Simulation summary

DFT-PBE run on Ge3Si [#160], -1.2% biaxial strain in the (11-20) plane finished: strain energy per atom = 3.348 meV/atom, avg. in-plane stress (+ = tension) = -1.984 GPa